Simulation summary

* short-circuited Ru(0001)/Hf$_{0.5}$Zr$_{0.5}$O$_2$(111)/Ru(0001) capacitor with a polar Pca2_1 film, 6 cation planes thick, ordered alloy, hcp Ru strained to fit the film, abrupt single-domain model, polarization counted from cubic fluorite, with 1/4 O removed for each outermost cation at its top interface, polarized away from the top interface: r²SCAN+rVV10 (remark: the same calculation in HSE06 missed its lab check) electron barrier (interface that the polarization points away from) 1.67 eV, electron barrier (interface that the polarization points toward) 2.04 eV, hole barrier (interface that the polarization points away from) 2.91 eV, hole barrier (interface that the polarization points toward) 2.54 eV
* metal-ferroelectric-metal stack of (001)-oriented Pca2_1 Hf$_{0.5}$Zr$_{0.5}$O$_2$ and Si-terminated CoSi$_2$(001) at zero bias, ordered-alloy film of 12 cation layers, fluorite-structure CoSi$_2$ strained to the film lattice, monodomain with sharp interfaces, polarization relative to the cubic fluorite phase: LDA on r²SCAN+rVV10 geometries (remark: the same calculation in HSE06 missed its lab check; the electrode is strained by up to 5.1%) electron barrier (interface that the polarization points away from) 1.22 eV, electron barrier (interface that the polarization points toward) 1.22 eV, hole barrier (interface that the polarization points away from) 2.75 eV, hole barrier (interface that the polarization points toward) 2.75 eV
* short-circuited WN(0001)/Al$_{0.67}$Sc$_{0.33}$N(0001)/WN(0001) capacitor with a wurtzite film and N-terminated electrodes, single-domain ordered alloy film of 8 cation planes, less abundant cation in zigzag chains, atomically sharp contacts to NiAs-type WN strained to the film: r²SCAN+rVV10 (remark: the same calculation in HSE06 missed its lab check; an electrode reconstructed; a band edge is near the Fermi level in r2SCAN+rVV10, so carriers may spill into the film) electron barrier (interface that the polarization points away from) 2.69 eV, electron barrier (interface that the polarization points toward) 3.08 eV, hole barrier (interface that the polarization points away from) 0.65 eV, hole barrier (interface that the polarization points toward) 0.26 eV
* short-circuited SrRuO$_3$/BaTiO$_3$/SrRuO$_3$ (001) capacitor with a tetragonal P4mm film and RuO$_2$-terminated electrodes, 17 cation planes with BaO outermost, SrRuO$_3$ (Pm-3m perovskite) strained to the film's in-plane cell, sharp-interface monodomain model: HSE06 band edges on the r²SCAN+rVV10 line-up (remark: this method missed its lab check; sensitive to spin) electron barrier (interface that the polarization points away from) 1.47 eV, electron barrier (interface that the polarization points toward) 0.71 eV, hole barrier (interface that the polarization points away from) 1.84 eV, hole barrier (interface that the polarization points toward) 2.61 eV
* tetragonal P4mm PbTiO$_3$(001) slab between two Co-terminated CoAl(001) contacts held at the same potential, abrupt interfaces, CsCl-type CoAl strained to match a single-domain, TiO$_2$-terminated film of 17 cation planes: r²SCAN+rVV10 (remark: the same calculation in HSE06 missed its lab check; carriers spilled into the film in r2SCAN+rVV10, so barriers and fields reflect a pinned band edge, not the interface) electron barrier (interface that the polarization points away from) 0.91 eV, electron barrier (interface that the polarization points toward) -0.31 eV, hole barrier (interface that the polarization points away from) 1.08 eV, hole barrier (interface that the polarization points toward) 2.31 eV
* short-circuited Pt(001)/PbTiO$_3$(001)/Pt(001) capacitor with a tetragonal P4mm film, 17 cation planes thick, ending in TiO2, fcc Pt strained to fit the film, abrupt single-domain model, with Zr in place of all the outermost cations at its top interface, polarized toward the top interface: HSE06 band edges on the r²SCAN+rVV10 line-up (remark: this method missed its lab check; a band edge is near the Fermi level in r2SCAN+rVV10, so carriers may spill into the film) electron barrier (interface that the polarization points away from) 1.55 eV, electron barrier (interface that the polarization points toward) 2.29 eV, hole barrier (interface that the polarization points away from) 1.42 eV, hole barrier (interface that the polarization points toward) 0.68 eV
* a shorted capacitor of wurtzite Al0.67Sc0.33N (0001) between Al(111) electrodes, 8 cation planes thick, ordered alloy with zigzag chains of the rarer cation, fcc Al strained to fit the film, abrupt single-domain model, with 2/3 N added for each outermost cation at its top interface, polarized away from the top interface: RPBE on r²SCAN+rVV10 geometries (remark: the same calculation in HSE06 missed its lab check; an electrode reconstructed) electron barrier (interface that the polarization points away from) 0.85 eV, electron barrier (interface that the polarization points toward) 0.91 eV, hole barrier (interface that the polarization points away from) 2.10 eV, hole barrier (interface that the polarization points toward) 2.04 eV
* short-circuited V(001)/PbTiO$_3$(001)/V(001) capacitor with a tetragonal P4mm film, 16 cation planes thick, ending in TiO2 below and PbO above, bcc V strained to fit the film, abrupt single-domain model, polarized away from the top interface: PBEsol on r²SCAN+rVV10 geometries (remark: the same calculation in HSE06 missed its lab check; the electrode is strained by up to 7.9%; sensitive to the k-mesh; carriers spilled into the film in r2SCAN+rVV10, so barriers and fields reflect a pinned band edge, not the interface) electron barrier (interface that the polarization points away from) 0.00 eV, electron barrier (interface that the polarization points toward) -0.32 eV, hole barrier (interface that the polarization points away from) 1.67 eV, hole barrier (interface that the polarization points toward) 1.98 eV